Simulation summary

Compound & Space group & Case & Method & Remark & Result \\
\hline
rhombohedral MgPbSe2 & R-3m & (11-20) facet, t_film = 6.1 Å & WC & - & ionisation energy 4.44 eV \\
tetragonal NbSiAs & P4/nmm & (100) facet, t_film = 10.4 Å & PBE & doubtful: it includes the strain energy of another functional's geometry & specific surface energy 1.89 J/m² \\
antifluorite Na2Se & - & (110) facet, t_film = 19.4 Å & HSE06@PBE & - & CBM depth below vacuum 2.52 eV \\
monoclinic MoW3S8 & Cm & - & PET-MAD-S 1.6+D3(BJ) (machine-learned potential) & - & volume per atom 17.8 A^3/atom \\
triclinic Ir3Te4Se4 & P-1 & substitutional Br on the Se site (3-fold site), 1/12 substitution & SevenNet-0 (machine-learned potential) & - & ΔE_sub 0.20 eV \\
monoclinic AlBP2 & C2/m & (100) facet, t_film = 11.8 Å & r2SCAN & - & electron work function 5.34 eV \\
monoclinic TeSeO6 & C2 & 2D sheet, 1-layer-thick film & LDA & - & ionisation energy 9.31 eV \\
rhombohedral GaBiO3 & R32 & - & SevenNet-0 (machine-learned potential) & - & formation energy from the elements -1.42 eV/atom \\